We ran RPBE//r2SCAN+rVV10 on the ligand transfer F* + AlCl(CH3)2 → CH3* + AlFCl(CH3), which hands CH3 to a top In atom (originally bonded to 3 O and 3 F; already with 1 CH3 in place of as many F) on F-covered bixbyite In2O3(111) with 3.4 F atoms per nm² (1.78 nm² cell) (remark: not checked against measurements; the reagent may bind far more strongly at the surface's O) and found that its adsorption energy of the reactant in the initial state, negative when bound is -1.15 eV.

When a substitutional Sc impurity at the Zn site in ordered inverse spinel zinc orthostannate [P4122] (on the 4a site with 6 O neighbours at a mean 2.13 Å, in the growth that favours it most, with chemical potentials relative to the elements of -5.45 eV for Sc and -0.48 eV for Zn) is calculated with r2SCAN with HSE06 band edges + a hydrogenic model with r2SCAN's band mass (remark: not checked against measurements), the defect formation energy at the valence band maximum (q = 0) is 0.59 eV.

We ran DFT-r2SCAN on interstitial Cu near the interface of SiO2 on Si(001) (model 2) (2.7 Å into the Si from interface 1, bonded to 1 O + 6 Si at charge +1, bonded to 1 O + 1 Si at charge -1) (remark: one site in one model; shallow levels aren't counted; includes a wider rearrangement of the stack; its depth differs with its charge) and found that its stable charge state q for E_F = E_V (Si) is 1 e and its stable defect charge at the n-type limit of the Si gap (E_F = E_CBM) is -1 e.

We ran DFT-r2SCAN on substitutional Cu at the Ni site of the Si-terminated NiSi2(111)/Ti-terminated TiN(111) coincident-site heterointerface (one solute atom per 0.88 nm², matched at 7:12 surface cells, rotated by 10.9°, TiN strained by -2.8% and -2.8%) (remark: not checked against measurements; an idealized interface, with no sites tried inside the TiN) and found that its solute segregation energy to the energetically preferred site from a substitutional site in bulk NiSi2 (negative if bound) is -0.69 eV.

We ran DFT-PBEsol on a single Mo adatom on one layer of pseudomorphic Ru on Pt(111) (remark: the same calculation in r2SCAN+rVV10 missed its lab check on metal adatoms; the added element's arrangement is assumed) and found that its adatom adsorption energy E_ads (gas-phase atom as zero, negative if bound) is -7.032 eV.

We ran HSE06 on r2SCAN geometries on an O atom (bonded to 2 In and 2 Zn; 3.40 Å from the defect) at an O vacancy (charge 0; the missing O was bonded to 4 Zn; nearest metals Zn at 1.6 Å, Zn at 1.7 Å, Zn at 1.8 Å, Zn at 2.0 Å and Zn at 3.4 Å) in non-crystalline In-Zn oxide of metal composition In:Zn = 1:5 (remark: such values missed their lab check; a learned potential made the glass) and found that its ¹⁷O quadrupolar coupling constant C_Q is 2.08 MHz.

When the band of the bend of OH bonded to two Hf (the highest in wavenumber of 3 such; 2 modes per cell) at the reacting site before the step O-H* + HfCp2Cl2 → O-Hf(C5H5)2Cl* + HCl on hydroxylated monoclinic HfO2(-111) with terminal and bridging OH densities of 2.3 and 2.3 nm⁻² respectively (1.3 nm² cell) is calculated with rev-vdW-DF2 (remark: not checked against measurements; other bonds also changed, which the equation doesn't show), the integrated IR absorption intensity per cell, polarised along the surface normal is 7.4 km/mol.

When the metal atom (of those within 4 Å) whose 1s level changes most at an O vacancy (charge +2) in a-InGaZnO4 at a low density of 5.53 g/cm³ is calculated with r2SCAN ΔSCF (remark: not checked against measurements; a learned potential made the glass; some sites include a lasting rearrangement of the glass), the 1σ width of the Zn 2p core-level shift (CLS) distribution for the 9 sites where that species is Zn is 0.40 eV.

We ran PBEsol ΔSCF on HSE06 geometries on an O atom (bonded to 2 Si at 1.63 to 1.65 Å with an angle of 132°; 3.3 Å from the defect's centre; 1.8 Å into the amorphous SiO2 from the interface) at an O vacancy (charge 0; 0.4 Å into the Si0.5Ge0.5 from the interface) in a stack of SiO2-capped Si0.5Ge0.5(001) pseudomorphically strained to silicon (remark: atoms' shifts narrowly missed their lab check; one small model of the interface; the alloy is an ordered stand-in) and found that its O 1s CLS vs. mean BE inside defect-free a-SiO2 is -0.79 eV, its oxygen 1s chemical shift excluding final-state screening, referred to the average photoemission line inside the amorphous SiO2 film without the defect is 0.06 eV and its final-state contribution to the O 1s core-level shift relative to the mean line inside defect-free amorphous SiO2 is -0.85 eV.

When a Ga atom (bonded to 3 C, and to O of the surface) of intact adsorbed GaMe3 on amorphous Si2N2O (NH2: 1.7 nm⁻², OH: 3.4 nm⁻², NH: 3.4 nm⁻²) (coverage 0.85 per nm²) is calculated with r2SCAN on r2SCAN+rVV10 geometries (remark: one small patch, and a learned potential made the glass; the surface is metastable, as it has a lower form), the ground-state Bader charge of Ga is 1.34 e, the q_Bader(Ga) with the core hole (hole charge included) is 1.62 e and the gain in QTAIM electron population of the adsorbate due to the core hole (exaggerates the charge transfer) is 0.13.

When a substitutional Br impurity at the As site in Al4Sb3As [P-43m] (an ordered alloy) is calculated with r2SCAN+rVV10 with HSE06 band edges (remark: spin-orbit coupling matters here, and is left out), the ε(+/2+) − E_v is 1.08 eV and the E_c − ε(+/2+) is 0.35 eV.

We ran RPBE on r2SCAN geometries on Ir_i diffusion in Nb (niobium) [Im-3m] (remark: not checked against measurements; activation energies built on it missed their lab check) and found that its migration barrier in all three dimensions is 0.06 eV.

When zinc blende GaN with Li on 12.5% of the cation sites and P on 12.5% of the cation sites (stress-free, one quasi-random Ga36Li6P6N48 cell) is calculated with DFT (LDA) (remark: not checked against measurements), the lattice constant a is 4.401 angstrom.

We ran r2SCAN-D4//ωB97X-D3(BJ) on gaseous BCl(AsH3) (name: (arsine)chloroboron) (remark: not checked against measurements; the neutral has a lower form; this method's vertical and adiabatic electronic energies are in an impossible order, so at least one is poor) and found that its adiabatic electron affinity (anion optimises to a rearranged structure) is 3.48 eV.

We ran DFT-r2SCAN on an O atom (bonded to 1 In and 3 Zn; 2.96 Å from the defect) at two interstitial H from a split H2 (charge 0; as one H on metal and a hydroxyl; the metals nearest to either H are Zn at 1.6 Å, In at 2.7 Å, In at 2.8 Å, Zn at 2.8 Å and In at 3.1 Å) in amorphous 2:1:2 indium-gallium-zinc oxide (remark: such values missed their lab check; a learned potential made the glass; the sign means little, as η is near 1) and found that its ¹⁷O quadrupolar coupling constant C_Q is -3.31 MHz and its quadrupole asymmetry parameter η is 0.97.

When the Al(OH)2(H2O)-PH2 + Br2 reaction in water (Al–P bond oxidation, cluster model of AlP) (3 further explicit waters, etchant at 1 mol/L, multistep oxidation) is calculated with ωB97M-V/SMD//B3LYP-D4 (remark: this method missed its lab check; the change with temperature is unreliable; rough, as its top isn't a saddle; the metal has fewer neighbors than in many solids, so may react far more easily than its film; the metal may hold too few waters; ωB97M-V's barriers on metals are below measured ones), the overall free-energy barrier ΔG‡ (80 °C, largest climb from the reactants or any earlier minimum) is 16.0 kJ mol⁻¹ and the log10 of the reaction rate per bond in 1/s from the Eyring equation at 80 °C with 1 M etchant is 10.5.

When an O atom (neighbours Zn at 1.98 Å (which has 4 O), In at 2.19 Å (5 O), In at 2.30 Å (4 O), In at 2.34 Å (6 O); 3.65 Å from the defect) at an O vacancy (charge 0; the missing O was bonded to 2 In and 2 Zn; nearest metals Zn at 1.5 Å, In at 1.9 Å, In at 2.0 Å, Zn at 2.9 Å and Zn at 3.5 Å) in amorphous 5:1:3 indium-gallium-zinc oxide is calculated with HSE06 on r2SCAN geometries (remark: such values missed their lab check; a learned potential made the glass; the structure isn't a minimum in HSE06; the sign means little, as η is near 1), the ¹⁷O quadrupolar coupling constant C_Q is 3.09 MHz and the quadrupole asymmetry parameter η is 0.99.

We ran DFT-r2SCAN on an V atom inserted into amorphous Ru37Ta37N26 (relaxed from the largest voids, mean over sites) (remark: not checked against measurements; a learned potential made the glass) and found that its dissolution energy relative to bulk V is -0.20 eV.

When an O vacancy with added NH near the interface of SiO2 on Si0.75Ge0.25(001) strained to Si (0.3 Å into the Si0.75Ge0.25 from interface 1) is calculated with DFT-HSE06 (remark: one site in one model; shallow levels aren't counted), the stable charge state q for E_F anywhere in the Si0.75Ge0.25 band gap is 0.00 e.

We ran r2SCAN+rVV10 on the band of the antisymmetric N-C stretch of CH3 bonded to N (mixed with the rock of CH3 bonded to N; the higher in wavenumber of 2 such; one mode per cell) at the reacting site before the step NMe2* + H* → HNMe2 (earlier: HNMe2 dissociates at a bond to H) on Ir(111) with no preadsorbed species (1.0 nm² cell) (remark: not checked against measurements) and found that its integrated IR absorption intensity per cell, polarised along the surface normal is 0.0 km/mol.

When Cd diffusion via vacancies in AlOs [Pm-3m] (on Os's site, paired with a vacancy of Os) is calculated with RPBE on r2SCAN geometries (remark: the same calculation in r2SCAN missed its lab check; an upper bound), the Q at fixed vacancy concentration is 2.61 eV.

We ran RPBE//rev-vdW-DF2 on the reaction Sc(Me-amd)Cp2* → Sc(CH3NC(CH3)NCH2)Cp2* + H* on Al/Sc-terminated Al3Sc(111) precovered with 10.3 Sc per nm² (2.03 nm² cell, Me-amd: N,N'-dimethylacetamidinate) (remark: the clean surface was searched harder than the layer; it binds differently on the clean surface; further bonds break past the saddle) and found that its change in transition-state energy from the clean surface, with both energies relative to the gas is -2.53 eV.

We ran r2SCAN+rVV10 on NO adsorbed on fluorinated rutile SnO2(110), with 4.7 terminal F and 4.7 bridging F per nm² (coverage 0.78 per nm², intact) (remark: the gap nearly closes, so it's sensitive to the cell and method) and found that its d_min(N_ads···F_surf), nonbonded is 2.26 angstrom and its largest change in N-O bond length on adsorption is -0.046 angstrom.

When a Hf atom (bonded to 5 O at 1.94 to 2.12 Å; 2.4 Å from the defect's centre; 1.2 Å into the amorphous HfO2 from the interface) at an O vacancy (charge +2; 1.8 Å into the amorphous HfO2 from the interface) in a stack of amorphous HfO2 on amorphous InGaZnO4 is calculated with r2SCAN ΔSCF on HSE06 geometries (remark: atoms' shifts narrowly missed their lab check; one small model of the interface; the frozen core made Hf's shifts 21% too large in test molecules), the Hf 4f CLS vs. mean BE inside defect-free a-HfO2 is 0.59 eV.